formula  space group  system  method  result
NbSnSe4  P-3m1  neutral Se vacancy (next to 3 Sn), 24-atom cell  LDA  mean density of states in a window of roughly ±0.4 eV centred on EF 0.418 states/eV per atom
B2 MnPd  Pm-3m  Zn_{Pd} center, on 1 of 16 sublattice sites  PBEsol  mean density of states in a window of roughly ±0.4 eV centred on EF 0.629 states/eV per atom; cell spin magnetic moment 0.000 μB; maximum local spin moment 3.765 μB